First-principles data

Q: What does r2SCAN+rVV10 give for the reaction Ge-O-H* + SiCl4 → Ge-O-SiCl3* + HCl (next cycle's ligand exchange; following O-H* + GeCl4 → O-GeCl3* + HCl and then O-GeCl3* + H2O → O-GeCl2(OH)* + HCl and then O-GeCl2(OH)* + H2O → O-GeCl(OH)2* + HCl and then O-GeCl(OH)2* + H2O → O-Ge(OH)3* + HCl; the grafted Ge is bonded to one O of the surface) on α-cristobalite SiO₂(101) slab with 4.9 single Si–OH groups per square nanometer of surface (A_cell = 1.63 nm²) (remark: this method missed its lab check on barriers; a lower path may exist)?
A: The activation energy from the adsorbed state is 0.82 eV, the energy of the activated complex with the isolated reactants taken as zero is 0.35 eV, the reverse barrier from the adsorbed products is 1.08 eV and the largest energy rise from any state to any later state along the reaction coordinate, including product desorption is 0.82 eV.

Task: estimate the RPBE//r2SCAN+rVV10 result for the etch step (*Ge)2GeH2 → the surface without it + GeH2(g) (GeH2 leaving; once the site has reacted with 1 H2) on H/Ge(100)-(2×1) with H-Ge-Ge-H dimers (A_cell = 1.28 nm²) (remark: r2SCAN+rVV10 missed its lab check on barriers; a lower path may exist; no saddle was found).
Answer: activation energy 2.68 eV

Task: estimate the HSE06-D3(BJ)//r2SCAN+rVV10 with a ωB97M-V cluster correction result for the etch step (*N)2Si(OH)2 + H2O(g) → (*N)Si(OH)3 + *NH (H2O breaking the Si-N back bond; once the site has reacted with 1 H2O) on β-Si₃N₄(101̄0) with NH₂ and NH coverages of 4.5 and 4.5 nm⁻² (A_cell = 1.32 nm²) (remark: r2SCAN+rVV10 missed its lab check on barriers; a lower path may exist).
Answer: activation energy from the adsorbed state 2.45 eV, transition-state energy minus the sum of the isolated reactant energies 1.84 eV and backward barrier 2.04 eV

Task: estimate the HSE06-D3(BJ)//r2SCAN+rVV10 result for the reaction Ge2H5* → GeH2* + GeH3* (decomposition of an adsorbed fragment; the group's GeH3 moves to a surface Si atom that is bonded to its site, and its Ge atom bonds to a surface Si atom that is bonded to its site) at neighbouring atoms of two dimers in one row (Si-Ge2H5 and Si-H) on otherwise adsorbate-free Si(001)-(2×1) (in-plane supercell area 2.36 nm²) (remark: r2SCAN+rVV10 missed its lab check on barriers; a state with two lone dangling bonds may have a lower, spin-polarized form; other bonds change too; the reference surface relaxed to a lower form).
Answer: activation energy 0.72 eV